First-principles data

| formula | symmetry | theory | remark | mixing enthalpy with respect to Cmmm Hf5Pd and Cmmm Hf5Ni [meV per atom] |
|---|---|---|---|---|
| Hf10NiPd | C2/m | DFT (PBEsol) | doubtful: the cell and its end members may not have kept one structure | 6.911 |